Calculated properties

Calculations on Cu4Zn2SnGeSe8 (space group C2) (at 0.5 GPa) with TPSSh yield a calculated bandgap energy of 0.74 eV.
Calculations on PdSe (space group No. 225) with DFT-HSE06 yield a calculated bandgap energy of 0.00 eV. As measured, PdSe (P42/m) has a band gap of 0.2 eV (thermal gap).
Calculations on InGa$_3$Al$_3$As$_7$ (space group No. 160) ((0001) biaxial strain, ε = -2.25%) with BLYP yield a calculated bandgap energy of 0.48 eV.
Calculations on Nb$_2$GaSn$_3$ (space group No. 43) (lattice fixed to that of Nb$_2$Sn$_3$Pb) with DFT-HSE06 yield a calculated bandgap energy of 0.00 eV.
With DFT-PBEsol, we obtain for Hg2Zn5S5Se2 (space group R3m) (+0.8% biaxial strain in the (0001) plane) a calculated bandgap energy of 0.62 eV.
Calculations on GeSnPAs (space group I212121) with DFT-HSE06 yield a calculated bandgap energy of 0.00 eV.
Calculations on La3Ni2N6 (space group I4/mmm) with DFT-PBEsol yield a calculated bandgap energy of 0.00 eV.
Calculations on Mg$_6$TeSe$_5$ (space group No. 12) with HSE12s yield a calculated bandgap energy of 1.70 eV.
Calculations on C$_{10}$H$_9$N$_3$ (space group No. 2) (at p = 1 GPa) with EV93 yield a calculated bandgap energy of 2.69 eV.
Calculations on NbCoNiAl (space group No. 129) with MS-B86bl yield a calculated bandgap energy of 0.00 eV.
Calculations on Ta3Ru (space group P4/mmm) (-1.5% biaxial strain in the (001) plane) with PBEsol+DMFT yield a calculated bandgap energy of 0.00 eV.
Calculations on Fe$_{13}$Ge$_3$ (space group No. 221) with PBEsol+DMFT yield a calculated bandgap energy of 0.00 eV.